r²SCAN+rVV10 run on KSnBrI2 [P21/m] finished: minimum optical phonon frequency ω_min at the Γ point (imaginary modes negative) = 15.12 1/cm
r2SCAN run on Ag3NbS4 [P-43m] finished: minimum optical phonon frequency ω_min at the Γ point (imaginary modes negative) = 42.49 1/cm
rVV10 run on Pb2TeBr2 [R-3m], lattice fixed to that of Pb2SeBr2 finished: minimum optical phonon frequency ω_min at the Γ point (imaginary modes negative) = 45.37 1/cm
PBEsol run on ordered BaPdTe0.75Se0.25 [Imm2] finished: minimum optical phonon frequency ω_min at the Γ point (imaginary modes negative) = 53.70 1/cm
r2SCAN run on LiLu2RuO6 [P21/c], uniaxial [010] strain of -1.6% finished: minimum optical phonon frequency ω_min at the Γ point (imaginary modes negative) = 58.95 1/cm
PBEsol run on Cu3In [I4/mmm], on the lattice of Cu3Al finished: minimum optical phonon frequency ω_min at the Γ point (imaginary modes negative) = 132.4 1/cm
HSE06 run on Sr3PBr3 [Pm-3m] finished: minimum optical phonon frequency ω_min at the Γ point (imaginary modes negative) = 33.10 1/cm
r2SCAN run on lead telluride [P63/mmc], +2.4% isotropic strain within the (11-20) plane finished: minimum optical phonon frequency ω_min at the Γ point (imaginary modes negative) = -50.38 1/cm
vdW-DF2 run on SrPbSO6 [P312] finished: minimum optical phonon frequency ω_min at the Γ point (imaginary modes negative) = 52.95 1/cm
MACE-MPA-0 (machine-learned potential) run on Mn2Ge [P63/mmc], +4.5% shear deformation between [0001] and [11-20] finished: minimum optical phonon frequency ω_min at the Γ point (imaginary modes negative) = -51.97 1/cm
PBEsol run on La2PtCu [Amm2], -3.6% biaxial strain in (100), no Poisson relaxation finished: minimum optical phonon frequency ω_min at the Γ point (imaginary modes negative) = 65.90 1/cm
PET-MAD-S 1.6+D3(BJ) (machine-learned potential) run on MgZnSi2Sb3P [P1], +0.8% uniaxial strain along [001] finished: minimum optical phonon frequency ω_min at the Γ point (imaginary modes negative) = 60.10 1/cm
PET-OMAD-S (machine-learned potential) run on SrPtGa [P-6m2] finished: minimum optical phonon frequency ω_min at the Γ point (imaginary modes negative) = 76.96 1/cm
r2SCAN run on Ir2InCd [P4/mmm] finished: minimum optical phonon frequency ω_min at the Γ point (imaginary modes negative) = 104.7 1/cm
PET-MAD-S 1.6 (machine-learned potential) run on TiSn2 [I4/mcm] (remark: doubtful) finished: minimum optical phonon frequency ω_min at the Γ point (imaginary modes negative) = 51.96 1/cm
PET-OMat-S (machine-learned potential) run on CdSc2Ag [P4/mmm] finished: minimum optical phonon frequency ω_min at the Γ point (imaginary modes negative) = 87.22 1/cm
PBEsol run on La2SSe2 [Immm] finished: minimum optical phonon frequency ω_min at the Γ point (imaginary modes negative) = 74.51 1/cm, average ε_∞ = 6.387, direction-averaged n(0) = 2.527
Stillinger-Weber (force field) run on Cd3ZnS3Te [P3m1] finished: minimum optical phonon frequency ω_min at the Γ point (imaginary modes negative) = 47.68 1/cm
r2SCAN run on Rb3AgI4 [Cmmm], lattice fixed to that of Rb3InI4 finished: minimum optical phonon frequency ω_min at the Γ point (imaginary modes negative) = -35.67 1/cm, average ε_∞ = 2.926, direction-averaged n(0) = 1.710
PBEsol run on Nb11Os [Immm] finished: minimum optical phonon frequency ω_min at the Γ point (imaginary modes negative) = 114.9 1/cm
CHGNet 0.3.0 (machine-learned potential) run on Mn [R-3m] finished: minimum optical phonon frequency ω_min at the Γ point (imaginary modes negative) = 61.34 1/cm
SevenNet-l3i5+D3(BJ) (machine-learned potential) run on InAlSe3 [C2/m] finished: minimum optical phonon frequency ω_min at the Γ point (imaginary modes negative) = 34.99 1/cm
r2SCAN run on orthorhombic MgSiN2 [Pna21], +1.6% biaxial strain in the (001) plane, other dimensions held finished: minimum optical phonon frequency ω_min at the Γ point (imaginary modes negative) = 226.2 1/cm, average ε_∞ = 4.115, direction-averaged n(0) = 2.029
r2SCAN run on InAu2Sb [Pm], uniaxial [010] strain of -1.5% finished: minimum optical phonon frequency ω_min at the Γ point (imaginary modes negative) = 30.85 1/cm
PET-MAD-S 1.6 (machine-learned potential) run on Sn3S2Se [Immm], lattice fixed to that of Pb3S2Se finished: minimum optical phonon frequency ω_min at the Γ point (imaginary modes negative) = -135.8 1/cm
r²SCAN+D3(BJ) run on P3S3O2 [I4/mmm] (remark: doubtful: differences from other cells or methods may come from unequal k-meshes, smearings or other settings) finished: minimum optical phonon frequency ω_min at the Γ point (imaginary modes negative) = -430.4 1/cm
PBEsol run on Nb4Mo3Pt [Pmmm], +3% isotropic strain within the (001) plane finished: minimum optical phonon frequency ω_min at the Γ point (imaginary modes negative) = 76.66 1/cm
PET-OMAD-S (machine-learned potential) run on MgNa2SiSe4 [I-42m] finished: minimum optical phonon frequency ω_min at the Γ point (imaginary modes negative) = 50.65 1/cm
PET-OMat-S (machine-learned potential) run on La2TiTe [R-3m] (remark: not the ground state) finished: minimum optical phonon frequency ω_min at the Γ point (imaginary modes negative) = 66.10 1/cm
r2SCAN run on AgAuIn2S4 [I-4] finished: minimum optical phonon frequency ω_min at the Γ point (imaginary modes negative) = -27.40 1/cm
MACE-MPA-0 (machine-learned potential) run on Nb3AuN [Pm-3m] finished: minimum optical phonon frequency ω_min at the Γ point (imaginary modes negative) = 99.29 1/cm
r2SCAN run on MgAg2SnTe4 [I-4], +2.4% uniaxial strain along [100] finished: minimum optical phonon frequency ω_min at the Γ point (imaginary modes negative) = 27.72 1/cm